crystal	system	method	remark	result
substitutional Rh on one Si site 4.5 Å below the Si-terminated IrSi(011) surface	axes b < a < c	BEEF-vdW on rescaled rev-vdW-DF2 geometries	the same calculation in rev-vdW-DF2 missed its lab check on pure metals; a whole plane shifted sideways, so it may depend on the slab's size	substitutional energy of Rh at the Si site (μ_Rh and μ_Si from the pure solids) 3.02 eV
Ir_Ti in C49-TiSi2(021) (Si termination, site depth 4.2 Å)	axes a < c < b	BEEF-vdW on rescaled rev-vdW-DF2 geometries	the same calculation in rev-vdW-DF2 missed its lab check on pure metals; the real surface would probably be partly covered by its own adatoms	substitutional energy of Ir at the Ti site (μ_Ir and μ_Ti from the pure solids) 2.12 eV; seg. energy (ref. like site at depth 4.5 Å, negative favors this site) -0.01 eV
La on W's site in amorphous Ta40W35Si25	mean over sites	DFT (r2SCAN)	not checked against measurements; a learned potential made the glass; only 2 sites gave a value	energy of substitution with La and W chemical potentials taken from the bulk elements 2.87 eV
Sn substituted at the Mo position in non-crystalline Mo2C	mean over sites	PBEsol on r2SCAN geometries	not checked against measurements; a learned potential made the glass	energy of substitution with Sn and Mo chemical potentials taken from the bulk elements 1.35 eV
substitutional Sb atom in the top layer of Ru(10-11)	-	rev-vdW-DF2	this method missed its lab check on pure metals	substitution energy E_sub with SbH3 gas minus 3/2 H2 as the Sb reservoir and solid Ru as the Ru reservoir -3.51 eV; seg. energy (ref. like site at depth 4.4 Å, negative favors this site) -3.01 eV
B substituted at the Ru position in non-crystalline Ru72B28	mean over sites	RPBE on r2SCAN geometries	not checked against measurements; a learned potential made the glass	energy of substitution with B and Ru chemical potentials taken from the bulk elements 0.48 eV
substitutional Rh at the Nb site 0.7 Å below the Si-terminated NbSi2(10-12) surface	-	r2SCAN+rVV10 on rescaled rev-vdW-DF2 geometries	the same calculation in rev-vdW-DF2 missed its lab check on pure metals	substitutional energy of Rh at the Nb site (μ_Rh and μ_Nb from the pure solids) -0.29 eV; seg. energy (ref. like site at depth 4.1 Å, negative favors this site) -1.28 eV
Zn in place of one Al atom 5.7 Å below the Al-terminated NiAl(100) surface	-	RPBE on rescaled rev-vdW-DF2 geometries	the same calculation in rev-vdW-DF2 missed its lab check on pure metals; the clean slab may be magnetic	substitutional energy of Zn at the Al site (μ_Zn and μ_Al from the pure solids) 0.78 eV
N-terminated ε-TaN(10-11) surface with one N atom 2.4 Å below it replaced by In	-	r2SCAN+rVV10 on rescaled rev-vdW-DF2 geometries	the same calculation in rev-vdW-DF2 missed its lab check on pure metals; metastable, as a structure with a displaced host atom lies over 1 eV lower	defect formation energy of substitutional In at N site, μ_In from InH3(g) − 3/2 H2, μ_N from NH3(g) − 3/2 H2 8.07 eV
substitutional Rh at the Pt site 4.0 Å below the Si-terminated PtSi(011) surface	axes b < a < c	RPBE on rescaled rev-vdW-DF2 geometries	the same calculation in rev-vdW-DF2 missed its lab check on pure metals	substitutional energy of Rh at the Pt site (μ_Rh and μ_Pt from the pure solids) -0.51 eV
B substituted at the Ta position in non-crystalline Cu50Ta50	mean over sites	DFT (r2SCAN)	not checked against measurements; a learned potential made the glass; only 2 sites gave a value	energy of substitution with B and Ta chemical potentials taken from the bulk elements 0.61 eV
H_Nb defect 2.2 Å below the Nb(110) surface	H sits at the side of the vacancy, whose formation is included	BEEF-vdW on rescaled rev-vdW-DF2 geometries	the same calculation in rev-vdW-DF2 missed its lab check on pure metals; metastable, as a structure with a displaced host atom lies over 1 eV lower	substitutional energy of H in place of Nb (H from ½ H2 gas, Nb to bulk Nb) 2.40 eV; seg. energy (ref. like site at depth 4.6 Å, negative favors this site) 0.16 eV
ferromagnetic Ni(100) slab with one Si-for-Ni substitution 3.4 Å below the surface	-	BEEF-vdW on rescaled rev-vdW-DF2 geometries	the same calculation in rev-vdW-DF2 missed its lab check on pure metals	formation energy of substitutional Si on the Ni site, referenced to solid Si and ferromagnetic solid Ni -1.49 eV; seg. energy (ref. like site at depth 5.2 Å, negative favors this site) 0.03 eV
Ir in place of one Ta atom 0.8 Å below the Si-terminated TaSi2(10-12) surface	-	BEEF-vdW on rescaled rev-vdW-DF2 geometries	the same calculation in rev-vdW-DF2 missed its lab check on pure metals	substitutional energy of Ir at the Ta site (μ_Ir and μ_Ta from the pure solids) -0.22 eV; seg. energy (ref. like site at depth 4.2 Å, negative favors this site) -1.31 eV
H_W defect 1.5 Å below the W(100) surface	H sits at the side of the vacancy, whose formation is included	BEEF-vdW on rescaled rev-vdW-DF2 geometries	the same calculation in rev-vdW-DF2 missed its lab check on pure metals; metastable, as a structure with a displaced host atom lies over 1 eV lower	substitutional energy of H in place of W (H from ½ H2 gas, W to bulk W) 2.32 eV; seg. energy (ref. like site at depth 4.6 Å, negative favors this site) -1.33 eV
Hf substituted at the Ru position in non-crystalline Ru72B28	mean over sites	DFT (r2SCAN)	not checked against measurements; a learned potential made the glass	energy of substitution with Hf and Ru chemical potentials taken from the bulk elements -1.31 eV